1. amorphous phase of In-Ga-Zn-O with 1:4:1 cation stoichiometry, O atom (bonded to 2 In and 1 Ga; 2.91 Å from the defect) at interstitial H (charge -1; as H on metal; nearest metals Ga at 1.5 Å, Ga at 2.6 Å, Ga at 2.6 Å, In at 2.9 Å and Zn at 3.2 Å): r2SCAN (remark: not checked against measurements; a learned potential made the glass; usually not the lowest form at this charge; includes a lasting rearrangement of the glass; without the cell's charged background, about 0.2 eV higher per unit of positive charge; with the core hole its sign may differ) O 1s BE shift (initial state only) vs. mean O BE of the defect-free film -0.15 eV, initial-state O 1s core-level binding energy shift relative to the same atom in the defect-free structure 0.03 eV
2. amorphous phase of In-Ga-Zn-O with 2:3:1 cation stoichiometry, O atom (bonded to 2 In and 2 Ga; 3.72 Å from the defect) at an O vacancy (charge 0; the missing O was bonded to 1 In and 2 Ga; nearest metals Ga at 1.6 Å, Ga at 1.6 Å, In at 2.3 Å, Ga at 3.5 Å and Ga at 3.8 Å): r2SCAN (remark: not checked against measurements; a learned potential made the glass; with the core hole its sign may differ) O 1s BE shift (initial state only) vs. mean O BE of the defect-free film 0.62 eV, initial-state O 1s core-level binding energy shift relative to the same atom in the defect-free structure 0.17 eV